1. zinc adatom on molybdenum (211): r2SCAN+rVV10 (remark: this method missed its lab check on metal adatoms; the slab's magnetism may be an artefact) adatom binding energy relative to the free atom (negative = bound) -2.385 eV